HISS run on 4H-SiC (P63mc), Ge on Si's site next to a vacancy of Si, on the quasi-cubic site of Si and the quasi-cubic site of Si, net spin 2 μB at charge -2 and 1 μB at charge -3 (remark: the spin is unsure; the pair isn't bound at some charges; from an extrapolated curve; such barriers missed their lab check, and real ones can be far lower) finished: classical capture barrier from the configuration-coordinate curves (electron capture at charge -2) = 0.02 eV
HSE06 hybrid DFT run on hafnium zirconate (HfZrO4) (Pc), N replacing O, O position, neighbour shell 2 Hf + 2 Zr averaging 2.19 Å, spin moment 1 μB at q = 0, 0 μB at q = -1, metastable at q = 0 (remark: one charge is never the lowest (negative U); such barriers missed their lab check, and real ones can be far lower) finished: classical capture barrier from the configuration-coordinate curves (electron capture at charge 0) = 1.61 eV, Marcus capture barrier (electron capture at charge 0) = 1.75 eV
HISS run on wurtzite aluminium nitride (P63mc), Os replacing Al, net spin moment: 0 μB for charge +1, 1 μB for charge 0 (remark: from an extrapolated curve; such barriers missed their lab check, and real ones can be far lower) finished: classical capture barrier from the configuration-coordinate curves (electron capture at charge +1) = 1.60 eV
r2SCAN meta-GGA run on cubic yttrium sesquioxide (Ia-3), Bi replacing Y, Y site surrounded by 6 O atoms averaging 2.28 Å away, m_tot(q = -2) = 0 μB, m_tot(q = -3) = 1 μB, q = -3 not in its ground-state configuration (remark: one charge is never the lowest (negative U); one charge would lose its carrier to a band; such barriers missed their lab check, and real ones can be far lower) finished: classical capture barrier from the configuration-coordinate curves (electron capture at charge -2) = 0.47 eV
HISS run on baddeleyite-type hafnium(IV) oxide, Sc replacing Hf next to Cu in an interstitial position, net spin moment: 1 μB for charge +1, 0 μB for charge 0 (remark: such barriers missed their lab check, and real ones can be far lower) finished: classical capture barrier from the configuration-coordinate curves (electron capture at charge +1) = 1.05 eV, Marcus capture barrier (electron capture at charge +1) = 0.35 eV
HISS run on indium gallium zinc oxide (InGaZnO4) (P2/m), Al replacing Ga next to a Zn monovacancy, no cation disorder, net spin moment per supercell 1 μB in charge state -1 and 0 μB in charge state -2 (remark: one charge is never the lowest (negative U); the carrier changes its orbital on the way; from an extrapolated curve; such barriers missed their lab check, and real ones can be far lower) finished: classical capture barrier from the configuration-coordinate curves (hole capture at charge -2) = 0.02 eV
HISS run on wurtzite GaN (P63mc), Al on Ga's site next to Fe on Ga's site, net spin 5 μB at charge 0 and 4 μB at charge -1 (remark: such barriers missed their lab check, and real ones can be far lower) finished: classical capture barrier from the configuration-coordinate curves (electron capture at charge 0) = 0.22 eV, Marcus capture barrier (electron capture at charge 0) = 0.19 eV, classical capture barrier from the configuration-coordinate curves (hole capture at charge -1) = 1.80 eV, Marcus capture barrier (hole capture at charge -1) = 1.78 eV
DD-r2SCAN run on rutile titanium(IV) oxide, Re replacing Ti, total magnetic moment 2 μB for q = +1 and 3 μB for q = 0, metastable configuration at q = +1 (remark: the carrier changes its orbital on the way; depends on the cell's size; from an extrapolated curve; such barriers missed their lab check, and real ones can be far lower) finished: classical capture barrier from the configuration-coordinate curves (electron capture at charge +1) = 0.06 eV
r2SCAN meta-GGA run on zircon (ZrSiO4), La replacing Zr, net spin moment: 1 μB for charge 0, 0 μB for charge -1 (remark: depends on the cell's size; less sure for a partly filled level; from an extrapolated curve; such barriers missed their lab check, and real ones can be far lower) finished: classical capture barrier from the configuration-coordinate curves (hole capture at charge -1) = 0.04 eV, Marcus capture barrier (hole capture at charge -1) = 0.04 eV
r2SCAN meta-GGA run on α-quartz SiO2 (P3221), vacancy of Si next to interstitial H, net spin 1 μB at charge 0 and 0 μB at charge -1, in a metastable form at charge -1 (remark: the carrier changes its orbital on the way; such barriers missed their lab check, and real ones can be far lower) finished: classical capture barrier from the configuration-coordinate curves (electron capture at charge 0) = 0.80 eV, Marcus capture barrier (electron capture at charge 0) = 0.25 eV, Marcus capture barrier (hole capture at charge -1) = 0.14 eV
DD-r2SCAN run on alpha-Al2O3 (R-3c), As on O's site, net spin 0 μB at charge +5 and 1 μB at charge +4 (remark: it has rearranged away from the named sites; an unsure charge correction; such barriers missed their lab check, and real ones can be far lower) finished: classical capture barrier from the configuration-coordinate curves (hole capture at charge +4) = 0.65 eV, Marcus capture barrier (hole capture at charge +4) = 0.57 eV
r2SCAN meta-GGA run on rutile tin(IV) oxide, Rh replacing Sn, net spin moment: 1 μB for charge 0, 0 μB for charge -1 (remark: such barriers missed their lab check, and real ones can be far lower) finished: classical capture barrier from the configuration-coordinate curves (electron capture at charge 0) = 0.10 eV, Marcus capture barrier (electron capture at charge 0) = 0.10 eV, classical capture barrier from the configuration-coordinate curves (hole capture at charge -1) = 0.46 eV, Marcus capture barrier (hole capture at charge -1) = 0.43 eV
HSE06 hybrid DFT run on hexagonal La2O3 (P-3m1), Bi on La's site, net spin 1 μB at charge +1 and 0 μB at charge 0 (remark: one charge is never the lowest (negative U); the host also self-traps holes; from an extrapolated curve; such barriers missed their lab check, and real ones can be far lower) finished: classical capture barrier from the configuration-coordinate curves (hole capture at charge 0) = 0.00 eV
HSE06 hybrid DFT run on boron nitride (BN) (F-43m), N monovacancy, net spin moment: 0 μB for charge +1, 1 μB for charge 0 (remark: the carrier changes its orbital on the way; from an extrapolated curve; such barriers missed their lab check, and real ones can be far lower) finished: classical capture barrier from the configuration-coordinate curves (electron capture at charge +1) = 0.05 eV
HSE06 hybrid DFT run on zinc-blende ZnTe, Ge replacing Zn, net spin moment: 1 μB for charge +1, 0 μB for charge 0 (remark: such barriers missed their lab check, and real ones can be far lower) finished: classical capture barrier from the configuration-coordinate curves (electron capture at charge +1) = 1.15 eV, Marcus capture barrier (electron capture at charge +1) = 1.26 eV, classical capture barrier from the configuration-coordinate curves (hole capture at charge 0) = 0.48 eV, Marcus capture barrier (hole capture at charge 0) = 0.33 eV
r2SCAN meta-GGA run on β-gallium sesquioxide (C2/m), Hf replacing Ga next to a Ga monovacancy, 4-fold O-coordinated Ga site (mean distance 1.84 Å) and 4-fold O-coordinated Ga site (mean distance 1.84 Å), total magnetic moment 2 μB for q = 0 and 1 μB for q = -1 (remark: it has rearranged away from the named sites; one charge is never the lowest (negative U); such barriers missed their lab check, and real ones can be far lower) finished: classical capture barrier from the configuration-coordinate curves (electron capture at charge 0) = 0.86 eV
r2SCAN meta-GGA run on β-trisilicon tetranitride, B replacing Si next to C replacing Si, total magnetic moment 2 μB for q = +1 and 1 μB for q = 0, metastable configuration at q = +1 (remark: one charge would lose its carrier to a band; from an extrapolated curve; such barriers missed their lab check, and real ones can be far lower) finished: classical capture barrier from the configuration-coordinate curves (hole capture at charge 0) = 0.22 eV, Marcus capture barrier (hole capture at charge 0) = 0.24 eV
HISS run on c-elemental silicon, Bi at a substitutional site next to C at a substitutional site, net spin moment: 1 μB for charge 0, 0 μB for charge -1 (remark: such barriers missed their lab check, and real ones can be far lower) finished: classical capture barrier from the configuration-coordinate curves (electron capture at charge 0) = 0.00 eV, Marcus capture barrier (electron capture at charge 0) = 0.00 eV, Marcus capture barrier (hole capture at charge -1) = 2.08 eV
DD-r2SCAN run on rutile germanium(IV) oxide (P42/mnm), Ni replacing Ge, net spin moment: 0 μB for charge 0, 1 μB for charge -1 (remark: from an extrapolated curve; such barriers missed their lab check, and real ones can be far lower) finished: classical capture barrier from the configuration-coordinate curves (electron capture at charge 0) = 1.41 eV
DD-r2SCAN run on zinc-blende gallium monophosphide, Si replacing P, net spin moment: 1 μB for charge 0, 0 μB for charge -1 (remark: from an extrapolated curve; such barriers missed their lab check, and real ones can be far lower) finished: classical capture barrier from the configuration-coordinate curves (hole capture at charge -1) = 0.15 eV, Marcus capture barrier (hole capture at charge -1) = 0.08 eV
r2SCAN meta-GGA run on periclase (magnesium monoxide), Hf replacing Mg, net spin moment: 1 μB for charge +1, 2 μB for charge 0 (remark: a real capture probably passes through an excited state; from an extrapolated curve; such barriers missed their lab check, and real ones can be far lower) finished: classical capture barrier from the configuration-coordinate curves (electron capture at charge +1) = 0.22 eV, Marcus capture barrier (electron capture at charge +1) = 0.22 eV
HISS run on monoclinic zirconium(IV) oxide, O self-interstitial, net spin moment: 1 μB for charge +1, 0 μB for charge 0 (remark: one charge is never the lowest (negative U); one vibration describes it poorly; the host also self-traps holes; such barriers missed their lab check, and real ones can be far lower) finished: classical capture barrier from the configuration-coordinate curves (hole capture at charge 0) = 0.02 eV, Marcus capture barrier (hole capture at charge 0) = 0.02 eV
DD-r2SCAN run on zinc-blende cadmium(II) telluride, F replacing Te, net spin moment: 1 μB for charge 0, 0 μB for charge -1 (remark: one charge is never the lowest (negative U); it has rearranged away from the named sites; one vibration describes it poorly; from an extrapolated curve; such barriers missed their lab check, and real ones can be far lower) finished: classical capture barrier from the configuration-coordinate curves (electron capture at charge 0) = 0.00 eV, classical capture barrier from the configuration-coordinate curves (hole capture at charge -1) = 0.29 eV
r2SCAN meta-GGA run on bixbyite diindium trioxide, N in an interstitial position, net spin moment: 0 μB for charge +3, 1 μB for charge +2 (remark: a lower electronic state was found; one vibration describes it poorly; the carrier changes its orbital on the way; the host also self-traps holes; such barriers missed their lab check, and real ones can be far lower) finished: classical capture barrier from the configuration-coordinate curves (hole capture at charge +2) = 0.33 eV
r2SCAN meta-GGA run on zinc-blende SiGe (F-43m), C on Si's site next to a vacancy of Ge, an ordered alloy, net spin 1 μB at charge -1 and 0 μB at charge -2 (remark: the same atoms are lower as another defect; such barriers missed their lab check, and real ones can be far lower) finished: classical capture barrier from the configuration-coordinate curves (electron capture at charge -1) = 0.00 eV, Marcus capture barrier (electron capture at charge -1) = 0.00 eV, Marcus capture barrier (hole capture at charge -2) = 0.62 eV
r2SCAN meta-GGA run on tetragonal SrTiO3 (I4/mcm), Rh on Ti's site, net spin 3 μB at charge +2 and 2 μB at charge +1 (remark: the carrier changes its orbital on the way; depends on the cell's size; may include a distortion of the host itself; from an extrapolated curve; such barriers missed their lab check, and real ones can be far lower) finished: classical capture barrier from the configuration-coordinate curves (electron capture at charge +2) = 0.63 eV, Marcus capture barrier (electron capture at charge +2) = 0.70 eV, Marcus capture barrier (hole capture at charge +1) = 0.05 eV